When Sn3SiGeC3 (space group P3m1) is calculated with PET-OMat-S (machine-learned potential) (remark: doubtful: the cell and its end members may not have kept one structure), the energy of mixing from Sn3SiGe4 and Sn3SiC4 in the P3m1 structure is -166.7 meV/atom.